Crystal & Symmetry & System & Functional & Remark & Result \\
\hline
Mg2NiCu3 & R-3m & - & LDA (VWN) & - & mean density of states in a window of roughly ±0.2 eV centred on E$_{F}$ 0.351 states/eV per atom \\
ZrHf3Si3Ge & Pm & on the lattice of ZrTi3Si3Ge & GGA-PBEsol & - & mean density of states in a window of roughly ±0.2 eV centred on E$_{F}$ 0.237 states/eV per atom \\
Mg$_{5}$Pd$_{4}$Pt & P4/mmm & - & TPSS & doubtful & mean density of states in a window of roughly ±0.2 eV centred on E$_{F}$ 0.273 states/eV per atom \\
AuZn$_{2}$Pd & P4/mmm & - & HSE & - & mean density of states in a window of roughly ±0.2 eV centred on E$_{F}$ 0.245 states/eV per atom; mean Fermi velocity ⟨v$_{F}$⟩ 12.45 10⁵ m/s \\
TiC & P6$_{3}$/mmc & at 4 GPa & r²SCAN & - & mean density of states in a window of roughly ±0.2 eV centred on E$_{F}$ 0.235 states/eV per atom; mean Fermi velocity ⟨v$_{F}$⟩ 4.464 10⁵ m/s \\
CaCoNiSi2 & I-4m2 & on the lattice of CaCoNiGe2 & optPBE-vdW & - & mean density of states in a window of roughly ±0.2 eV centred on E$_{F}$ 0.657 states/eV per atom; electron spin polarization in an energy window around E$_{F}$ -3.53 %; largest atomic spin magnetic moment 0.586 μB \\
PtPd$_{2}$Ga & P4/mmm & - & HSE & - & mean density of states in a window of roughly ±0.2 eV centred on E$_{F}$ 0.524 states/eV per atom; mean Fermi velocity ⟨v$_{F}$⟩ 5.472 10⁵ m/s \\
Ru$_{3}$Co$_{3}$Pt$_{2}$Ni$_{2}$ & P4mm & - & GGA-PBEsol & - & mean density of states in a window of roughly ±0.2 eV centred on E$_{F}$ 1.387 states/eV per atom; electron spin polarization in an energy window around E$_{F}$ -11.37 %; largest atomic spin magnetic moment 1.041 μB \\